Simulation summary

Q: What does r2SCAN meta-GGA give for Mg2Pt3Au3 (space group Pmmm)?
A: The Re ε_r at 633 nm wavelength is -4.6 and the ε″(633 nm) is 25.

Task: estimate the r2SCAN meta-GGA result for Y2CrO6 (space group I-42m).
Answer: effective mass of electrons in the (001) plane 1.7 m₀ and electron mass parallel to the c-axis 3.5 m₀

Task: estimate the r2SCAN+rVV10 result for KNaTlSb (space group F-43m).
Answer: D(E_F) with spin-orbit interaction 0.01 per eV per atom

Q: What does r2SCAN meta-GGA give for Co4Ni2Rh3 (space group C2/m)?
A: The log-log slope of magnetic moment versus volume is 0.97 and the B is 206 GPa.

Q: What does r2SCAN meta-GGA give for Yb3Sn5 (space group Cmcm)?
A: The heat of formation is -0.59 eV/atom.

Q: What does r2SCAN meta-GGA give for Ba5TiN4F2 (space group Amm2)?
A: The F 2p orbital occupancy per atom is 5.7 and the band center ε_2p − E_VBM of occupied F states is -6.33 eV.

Task: estimate the r2SCAN meta-GGA result for Sr5PdAg2 (space group Pbam).
Answer: mean atoms-in-molecules (AIM) charge on Sr 1.20 e, mean atoms-in-molecules (AIM) charge on Pd -2.30 e and mean atoms-in-molecules (AIM) charge on Ag -1.84 e

Task: estimate the r2SCAN meta-GGA result for Na2UNpN4 (space group P2/m).
Answer: heat of formation -1.20 eV/atom

Q: What does r2SCAN meta-GGA give for SrAg5Al7 (space group Imm2)?
A: The ω_p is 4.73 eV, the root-mean-square Fermi velocity is 8.32 ×10⁵ m/s, the ρλ is 18.9 ×10⁻¹⁶ Ω m², the ω_p,min is 4.44 eV, the ω_p,max is 5.15 eV and the product of resistivity and electron mean free path along the most favourable axis is 16.3 ×10⁻¹⁶ Ω m².

Q: What does r2SCAN+rVV10 give for RhGeS3 (space group P21/m) (remark: metallic, and in good metals electrons carry most of the heat)?
A: The bulk-to-shear modulus ratio is 1.87, the longitudinal speed of sound is 4.17 km/s, the transverse wave speed c_T is 2.33 km/s, the mean sound speed is 2.59 km/s, the T_Debye is 292 K and the minimum lattice thermal conductivity κ_min is 0.71 W/mK.

Q: What does r2SCAN+rVV10 give for Sb2XeF14 (space group P-1)?
A: The m_e* (18° from [11−1]) is 8.9 m₀, the effective mass of electrons at an angle of 18° to the normal of the (100) plane is 11 m₀ and the m_e* at 18° from c is 26 m₀.

Task: estimate the r2SCAN meta-GGA result for MnRhZn4 (space group Immm).
Answer: elastic shear modulus 73.5 GPa, Young's modulus of elasticity 186 GPa, Poisson's ratio σ 0.27, theoretical density 8.45 g/cc, B 132 GPa and universal anisotropy 0.23